DFT results

Task: estimate the PET-MAD-S 1.6 (machine-learned potential) result for monoclinic Ge2 Nb1 Si2 W1 [C2/m, no. 12].
Answer: lowest optical phonon frequency at Γ (imaginary shown as negative) 152.5 1/cm

Q: What does GGA-PBEsol give for trigonal C1 In1 N1 Si1 [P3m1, no. 156]?
A: The lowest optical phonon frequency at Γ (imaginary shown as negative) is 156.3 1/cm, the mean electronic dielectric constant ε∞ is 7.291 and the long-wavelength index of refraction (isotropic average) is 2.700.

Task: estimate the GGA-PBEsol result for monoclinic Ag3 Cu1 La2 [Cm, no. 8].
Answer: lowest optical phonon frequency at Γ (imaginary shown as negative) 53.41 1/cm, electron-phonon coupling strength λ 0.532 and mean free path of electrons at 300 K 3.860 nm

Q: What does GGA-PBEsol give for orthorhombic Au1 Cs1 Se2 Zn1 [Cmme, no. 67] (+2.25% shear strain between [001] and [100])?
A: The lowest optical phonon frequency at Γ (imaginary shown as negative) is 38.34 1/cm, the mean electronic dielectric constant ε∞ is 6.290 and the long-wavelength index of refraction (isotropic average) is 2.508.